First-principles data

We ran PBEsol on Fe$_2$Ru$_3$Co$_4$Ni (space group Pm, No. 6) and found that its mean distance from Fe to its 8 nearest neighbours is 2.366 Å and its mean distance from Ru to its 8 nearest neighbours is 2.558 Å.
We ran r2SCAN on ZrV6Fe2 (space group C2/m) and found that its mean distance from Fe to its 8 nearest neighbours is 2.554 Å.
We ran r2SCAN on Mn$_2$Fe$_3$Co$_6$Ge (space group Immm, No. 71) and found that its mean distance from Fe to its 8 nearest neighbours is 2.466 Å.